Calculations on a film of cubic CdSe(110) on tetragonal AlInAs2(100) [zincblende (110)], lattice match 3 with r²SCAN+rVV10 yield an interfacial separation energy per unit area of 0.61 J/m², a minimum distance across the interface of 2.42 Å and a dipole-induced energy shift at the interface of -0.06 eV. Calculations on the TiNi–AlN(000-1) interface with r²SCAN with HSE06 band edges (remark: this method failed its lab check) yield an E_c − E_F at the interface of 2.11 eV and an E_F − E_v at the interface of 3.50 eV.